compound & symmetry & system & method & remark & result \\
\hline
CdSr$_2$O$_3$ & Immm & - & r²SCAN & - & lowest q = 0 optical phonon frequency ν$_{opt}$ (minus sign if imaginary) 65.08 1/cm; average ε$_∞$ 4.135; direction-averaged n(0) 2.034 \\
BaPtAu4 & Cmmm & at 4 GPa & SevenNet-0 (machine-learned potential) & - & lowest q = 0 optical phonon frequency ν$_{opt}$ (minus sign if imaginary) 26.15 1/cm \\
hydrogen & I4/mmm & - & rVV10 & - & lowest q = 0 optical phonon frequency ν$_{opt}$ (minus sign if imaginary) 196.7 1/cm \\
VTiSi & P4/nmm & -1% uniaxial deformation along [100] & PBEsol & - & lowest q = 0 optical phonon frequency ν$_{opt}$ (minus sign if imaginary) 163.3 1/cm \\
PdGeSe$_4$ & P2/m & - & r²SCAN+rVV10 & - & lowest q = 0 optical phonon frequency ν$_{opt}$ (minus sign if imaginary) 91.37 1/cm \\
ilmenite-type nickel titanium oxide & - & uniaxial ε_[0001] = -1.5%, ε$_⊥$ = 0 & rigid-ion Morse (force field) & not the ground state & lowest q = 0 optical phonon frequency ν$_{opt}$ (minus sign if imaginary) 172.3 1/cm \\
Na2LiInBr2Cl4 & P1 & -1.6% uniaxial strain along [100] & PBEsol & - & lowest q = 0 optical phonon frequency ν$_{opt}$ (minus sign if imaginary) 50.20 1/cm; average ε$_∞$ 2.914; direction-averaged n(0) 1.707 \\
ordered PbZn$_{1.5}$Cd$_{0.5}$O$_3$ & C2 & - & SevenNet-l3i5 (machine-learned potential) & - & lowest q = 0 optical phonon frequency ν$_{opt}$ (minus sign if imaginary) -163.0 1/cm \\
HgCa$_2$NAs & P4/mmm & constrained to the Ca$_2$HgNSb lattice & r²SCAN & - & lowest q = 0 optical phonon frequency ν$_{opt}$ (minus sign if imaginary) 15.17 1/cm \\
BaLi$_4$P$_2$ & R$\bar{3}$m & - & PET-OMAD-S (machine-learned potential) & - & lowest q = 0 optical phonon frequency ν$_{opt}$ (minus sign if imaginary) 90.49 1/cm; lattice thermal conductivity (κ$_{xx}$ + κ$_{yy}$ + κ$_{zz}$)/3 at 300 K 3.000 W/mK; phonon thermal conductivity perpendicular to the c-axis at 300 K 3.115 W/mK; c-axis lattice thermal conductivity at 300 K 2.769 W/mK; Tr(κ$_L$)/3 at 300 K with zero isotopic mass variance 3.039 W/mK \\
CdPdScBa & R3m & - & PBEsol & - & lowest q = 0 optical phonon frequency ν$_{opt}$ (minus sign if imaginary) 67.65 1/cm \\
HgNa$_2$SiS$_3$Te & Cm & - & HSE06 & - & lowest q = 0 optical phonon frequency ν$_{opt}$ (minus sign if imaginary) 37.12 1/cm \\